Calculated properties

At the r2SCAN level, Pt9CuAl2 in No. 123 (remark: metallic, and in good metals electrons carry most of the heat) shows a bulk over shear modulus of 2.86, a longitudinal sound speed of 4.51 km/s, a transverse sound speed of 2.20 km/s, a mean sound speed of 2.47 km/s, a Debye temperature of 301 K and a minimum lattice thermal conductivity of 0.83 W/(m K).

At the r2SCAN+rVV10 level, Li2UCl6 in P-31c shows a hole mass (in the ab plane) of 15 m_e.

At the r2SCAN level, Heusler LaAu2In shows a wavelength (dip in reflectance) of 450 nm and a reflectance (dip in reflectance) of 31 %.

At the HSE06 level, MnTe2O5 in No. 133 shows a sizes of the largest moments within atomic spheres (Mn) of 4.39 μB.